DFT results

Task: estimate the HSE06 result for a complex of a silicon-on-aluminum substitution and a titanium-on-aluminum substitution in wurtzite AlN (space group No. 186) (charge -1, spin 3/2, about C1 symmetry, nucleus: Al with 4 N at 1.85 to 1.91 Å, 5.24 Å from the atom with the most spin) (remark: the isotropic part lacks core polarization).
Answer: principal ²⁷Al hyperfine coupling of smallest magnitude 17.1 MHz, principal ²⁷Al hyperfine coupling of second-largest magnitude 17.3 MHz and largest-magnitude principal value of the ²⁷Al hyperfine tensor 19.7 MHz